formula	system	theory	remark	result
low-density amorphous structure of InGaZnO₄ at 5.53 grams per cubic centimetre	Ga atom (bonded to 4 O; 3.61 Å from the defect) at interstitial H (charge -1; as a hydroxyl; nearest metals Ga at 2.4 Å, Zn at 2.5 Å, Zn at 2.5 Å, Zn at 2.9 Å and Ga at 3.1 Å)	HSE06 on r2SCAN geometries	such values missed their lab check; a learned potential made the glass; it may ionize in a larger cell; metals trap two of the electrons, and in HSE06 such forms are almost never as stable as charge +1; includes a lasting rearrangement of the glass	quadrupole coupling C_Q of ⁷¹Ga 7.7 MHz
α-quartz SiO₂	Fe_Si, charge +1, spin 3/2, about C2 symmetry, nucleus: O with 2 Si at 1.60 to 1.63 Å, 4.22 Å from the atom with the most spin, mean of 2 alike, the higher in isotropic coupling's size of 2 such	DD-PBE0 on HSE06 geometries	-	isotropic ¹⁷O hyperfine coupling a 1.59 MHz; axial ¹⁷O hyperfine coupling b (A∥ = a + 2b) 0.92 MHz; quadrupole coupling eQVzz/h of ¹⁷O -5.56 MHz; net spin on the atom (in its Voronoi cell) -0.014 electrons
H adatom on Ru(0001) precovered with 7.9 O atoms per nm²	1.02 nm² cell	rev-vdW-DF2	-	shortest bond from adsorbate H to surface Ru 1.89 Å
bare (100)-oriented silicon surface with asymmetric dimers in a primitive (2×2) pattern	Cl atom (bonded to Si of the surface; one of 2 alike) of reacted Cl2 (split into 2 × Cl (on Si)), coverage 0.85 per nm²	r2SCAN on r2SCAN+rVV10 geometries	other products may be lower	Bader charge of Cl (ground state) -0.76 e; Bader charge of Cl (with the core hole, counting its charge) -0.02 e; adsorbate's gain of Bader electrons with the core hole (which overstates the charge transfer) 0.25; range of the initial-state Cl 2p3/2 shifts over the like atoms (highest less lowest) 0.17 eV
baddeleyite-type HfO₂	Cuᵢ, charge +2, spin 1/2, about Ci symmetry, nucleus: Cu with 4 O at 1.90 to 1.91 Å and 2 Hf at 2.55 Å, part of the defect and with the most spin	HSE06	transition-metal guests' couplings missed their lab check; much of the isotropic part may be the PAW potential's error; the orbital term is left out, and may be large	isotropic ⁶³Cu hyperfine coupling a -375 MHz